yttrium indium oxide YIn3O6 in R3 | DFT (PBEsol) | E_form -2.14 eV/atom
ScYAl2O6 in P-3m1 | rSCAN (remark: doubtful: it includes the strain energy of another functional's geometry) | E_form -3.60 eV/atom
ZnInAl in P4mm | DFT (PBE) | E_form 0.15 eV/atom
In2GaAuSb4 in R3m | PET-OMat-S (machine-learned potential) | E_form -0.04 eV/atom
C5SiN8 in I-4 | PET-OMat-S (machine-learned potential) | E_form 0.42 eV/atom
titanium platinum silicide TiPtSi in F-43m | MACE-MPA-0 (machine-learned potential) | E_form -0.95 eV/atom
magnesium zinc tin oxide MgZn3SnO6 in R3m | SevenNet-l3i5 (machine-learned potential) | E_form -1.63 eV/atom
BiInSe2Te in R3m | r²SCAN+D3(BJ) (remark: doubtful: it includes the strain energy of another functional's geometry) | E_form -0.43 eV/atom
strontium zirconium tin oxide Sr2ZrSnO6 in Fm-3m | DFT (PBE) | E_form -2.77 eV/atom
TaNbAs2 in Imm2 | r2SCAN meta-GGA | E_form -0.72 eV/atom
hexagonal potassium bismuthide in P6_3/mmc | DFT-LDA (remark: doubtful: it includes the strain energy of another functional's geometry) | E_form -0.43 eV/atom; vs measured: formation enthalpy = -226.4 kJ/mol, or -0.5866 eV/atom
IrRhNiAl3 intermetallic in P4mm | BLYP (remark: doubtful: it includes the strain energy of another functional's geometry) | E_form -0.84 eV/atom
lead nickel nitride Pb2NiN2 in I4/mmm | DFT-LDA (remark: doubtful: it includes the strain energy of another functional's geometry) | E_form 0.50 eV/atom
PdO in F-43m | MACE-MPA-0 (machine-learned potential) | E_form 0.03 eV/atom; vs measured: PdO (P42/mmc): formation enthalpy = -121 kJ/mol (298 K, approximate, typical of more recent work)
TaSiC2 in P3m1 | DFT (PBE) | E_form -0.02 eV/atom
scandium gallium aluminum nitride Sc2GaAl2N5 in Imm2 | SevenNet-0 (machine-learned potential) | E_form -1.30 eV/atom
Mn2AuIn intermetallic in P4/mmm | PET-OMat-S (machine-learned potential) | E_form 0.08 eV/atom
Sn4Ge3 in C2/m | LAK (remark: doubtful: it includes the strain energy of another functional's geometry) | E_form 0.48 eV/atom
Pb3SO6 in Cmcm | rVV10 | E_form -1.41 eV/atom; vs measured: Pb3SO6 (P21/m): formation enthalpy = -334.4 kcal/mol (298 K)
InBGaAl2P5 in R3m | DFT (PBEsol) | E_form -0.24 eV/atom
VSnS2Se2, 2D sheet | PET-OMat-S (machine-learned potential) | E_form -0.49 eV/atom
Tl2SeBr6 in Fm-3m | DFT-LDA (remark: doubtful: it includes the strain energy of another functional's geometry) | E_form -0.71 eV/atom
La3Au4 intermetallic in R-3 | SevenNet-0 (machine-learned potential) | E_form -0.87 eV/atom
LaGaPb intermetallic in P6_3/mmc | LAK (remark: doubtful: it includes the strain energy of another functional's geometry) | E_form -0.45 eV/atom